Simulation summary

When NaAlSiO4 (space group I-4) is calculated with r2SCAN meta-GGA, the highest piezoelectric coupling k² for thickness-longitudinal vibration is 6.8 %, the highest longitudinal piezoelectric charge constant is 8.4 pC/N, the piezoelectric coefficient e$_{33}$ along the direction of its maximum is 0.62 C/m², the largest transverse piezoelectric stress coefficient e$_{31}$,f of a film clamped in plane is 0.98 C/m², the maximum longitudinal piezoelectric voltage coefficient is 145.3 mV m/N and the maximum energy harvesting figure of merit e$_{31}$,f²/ε is 14.9 GPa.